With r2SCAN+rVV10, we obtain for a (11-20) slab of Al<sub>3</sub>Cu<sub>2</sub>Co (P3m1) (6.8 Å film) a DOS within ~0.2 eV of E<sub>F</sub> of 0.425 states/eV per atom and a maximum local spin moment of 1.658 Bohr magnetons.
Calculations on Si<sub>2</sub>Te<sub>2</sub>I (P-1) with r2SCAN+D3(BJ) yield a formation enthalpy of -0.21 eV atom⁻¹.
With r2SCAN+D3(BJ), we obtain for an atomically thin sheet of Hf<sub>3</sub>S<sub>2</sub>SeTe<sub>3</sub> (P31m) (3 layers) an average nearest-neighbor distance ⟨d<sub>NN</sub>⟩ of 2.665 angstrom, a vertical height h between the lowest and highest atoms of 16.21 angstrom and an average spacing between neighboring layers of 6.442 angstrom.
With DFT (r2SCAN), we obtain for manganese incorporated on the cadmium sublattice (Mn<sub>Cd</sub>) (site 1 of 3) in Cd<sub>5</sub>MgTe<sub>6</sub> (R3) (1 in 10) a net spin magnetization integrated over the cell of 5 Bohr magnetons and a maximum local spin moment of 4.534 Bohr magnetons.